Calculated properties

tetragonal ordered CdS0.6Se0.4 (I-4m2) was studied in HSE, where its computed Eg equals 1.74 eV.
Within r2SCAN-L, tetragonal RhIrBaC2 (I-4m2) (on the lattice of BaIrRhB2) is found to have a computed Eg of 0.00 eV.
rhombohedral CrZnF6 (R-3) (+2.4% uniaxial strain along [0001]) was studied in HSE, where its computed Eg equals 3.16 eV.
Within HISS+SOC, Y6WO12 (R-3) (-3% biaxial strain in the (11-20) plane) is found to have a computed Eg of 5.05 eV.
rhombohedral Ta5C2Ge2Sn (R3m) was studied in DFT-LDA, where its computed Eg equals 0.00 eV.
trigonal GaSb3As4 (P-3m1) was studied in HSE, where its computed Eg equals 0.00 eV.
In the lab, unstrained LaO (NaCl type, Fm-3m) shows a band gap of 0 eV (metallic, no gap). Within HSE, rock-salt lanthanum monoxide (Fm-3m) (-3% biaxial strain in the (001) plane) is found to have a computed Eg of 0.00 eV.
tetragonal Ca4AsSeSCl (I-4m2) was studied in DFT-LDA, where its computed Eg equals 1.21 eV.